DFT results

tetragonal Ir8In (I4/mmm, no. 139), (100) surface plane, 8.2 Å thick film; r2SCAN; surface energy 2.94 J/m²
monoclinic RbNaCuSb (P21/m, no. 11); PBEsol; energy of formation -0.26 eV per atom
tetragonal MgRu2B2 (P4/mbm, no. 127), Pt on the Ru site, 1-in-12 replacement; PBEsol; density of states within about 0.4 eV of the Fermi level 0.359 states/eV per atom
BaCuSnSb (Cmcm), (001) surface, 12.0 Å film; PBEsol; density of states within about 0.2 eV of the Fermi level 0.489 states/eV per atom